First-principles data

crystal & symmetry & case & functional & result \\
\hline
Ti$_3$CN$_2$ & Immm, no. 71 & - & PBE & lattice constant a 3.021 Å; lattice constant b 4.267 Å; lattice constant c 9.088 Å; density 5.205 g/cm³; mean distance to the nearest neighbour 2.128 Å; shortest distance between two atoms 2.123 Å \\
Ga$_2$NAs & R3m, no. 160 & - & PBE & lattice constant a 3.635 Å; lattice constant c 18.28 Å; density 5.438 g/cm³; mean distance to the nearest neighbour 2.117 Å; shortest distance between two atoms 1.967 Å \\
ordered In$_{0.25}$Ga$_{0.25}$Al$_{0.5}$N & P$\bar{4}$2m, no. 111 & - & PBE & lattice constant a 4.599 Å; lattice constant c 4.593 Å \\
Bi$_3$Se$_4$ & - & Cl incorporated on the Se sublattice (3-fold site) in a sheet, 1 out of 16 & LDA & lattice constant a 4.276 Å; height between the outermost atoms 9.724 Å; mean distance from the doped site to its 3 nearest neighbours 2.884 Å; change in area per atom 1.948 % \\